Calculated properties

RPBE on r2SCAN geometries gives vacancy-mediated platinum diffusion in cubic hafnium mononitride (Fm-3m, no. 225) (substitutional on the N site, paired with a N vacancy, chemical potentials limited by the elemental phases or spontaneous vacancy formation, competing compounds neglected) (remark: the same calculation in r2SCAN missed its lab check; diffusion in real samples may be far faster) an activation energy for diffusion including vacancy formation in the hafnium-rich limit of 3.05 eV and an activation energy for diffusion including vacancy formation in the nitrogen-rich limit of 3.82 eV.
transition-state theory on r2SCAN+rVV10 predicts that bis(ethylcyclopentadienyl)ruthenium adsorbed on a full inhibitor layer of butanoic acid (bound by nPrCOOH + NH2* → C4H7O2* + NH3; 4.3 per nm²) on a-Si3N4 with 4.3 NH2/nm² and 4.3 NH/nm² (cell footprint 1.16 nm²) (remark: not checked against measurements; one patch of a glass that a learned potential made; the slab has a lower form; with estimated vibrations) has an Arrhenius activation energy E_a,des for desorption of the intact molecule, T = 250 °C of 0.73 eV, a log10 of the prefactor of molecular desorption in s⁻¹ at 250 °C of 18.2, a base-10 logarithm of the rate constant for desorption of the intact molecule in s⁻¹ at 150 °C of 9.5, a base-10 logarithm of the rate constant for desorption of the intact molecule in s⁻¹ at 250 °C of 11.2 and a base-10 logarithm of the rate constant for desorption of the intact molecule in s⁻¹ at 350 °C of 12.3.
rev-vdW-DF2 gives SiHCl3* on the Si-terminated RhSi(011) surface (MnP structure type, axes b < a < c) an adsorption-induced change in zero-point energy of -0.01 eV, a Bader net charge Q_ads of -0.04 e, a ΔWF on adsorption, 1.58 nm² per adsorbate of 0.01 eV and a harmonic ν_max of the adsorbate of 1976 cm-1.
HSE06 ΔSCF on r2SCAN+rVV10 geometries gives a C atom (in C5H10O2; bonded to 2 O and C, and to C of the surface) of reacted tBuCOOH (turned into C6H13O2 (with CH3 from the slab, on Si)) on (101) surface of α-cristobalite SiO2 bearing 2.4 trimethylsiloxy and 2.4 OH groups per square nanometer (adsorption density 0.61 nm⁻²) (remark: its lab check passed, but had no case like this; one of several forms of this termination; other products may be lower) a C 1s binding energy (referenced to the vacuum level of the adsorbate-free surface, calibrated to one measured line) of 293.11 eV.
TASK predicts that a Ga vacancy plus added H near the amorphous HfO2/amorphous InGa3Zn2O8 interface (3.0 Å from interface 1 on the amorphous InGa3Zn2O8 side) (remark: one site in one model; a metastable level in HSE06; includes a wider rearrangement of the stack; the same calculation in HSE06 missed its lab check) has a thermodynamic transition level ε(0/-1) relative to the valence band maximum of amorphous InGa3Zn2O8 of 1.22 eV.
ωB97X-D3(BJ) gives gaseous HfEt(NMe2)3 (name: tris(dimethylamido)(ethyl)hafnium) a distance from the hafnium centre to a ligand carbon atom of 2.259 Å, a distance from the hafnium centre to a ligand nitrogen atom of 2.037 Å, a smallest ∠(C–Hf–N) of 106 degrees, a largest carbon–hafnium–nitrogen bond angle of 108 degrees and a N–Hf–N valence angle of 112 degrees.
r2SCAN-D4//ωB97X-D3(BJ) gives the gas-phase dissociative ionization e⁻ + Si(NEt2)2 → Si(NEt2) + NEt2⁺ (rearranged) + 2 e⁻ (remark: not checked against measurements) a reaction threshold energy from thermochemistry at 0 K of 8.44 eV.
optB88-vdW//rev-vdW-DF2 predicts that a (102)-oriented orthorhombic Rh2Si surface (Pnma, no. 62) (outer planes as cut: Rh/Si/Si2/Si at depths of 0.0/0.2/0.4/0.6 Å, axes: 5.5 × 3.9 × 7.4 Å) (remark: not checked against measurements) has a surface energy σ (at mid-range chemical potentials) of 2.04 J m-2.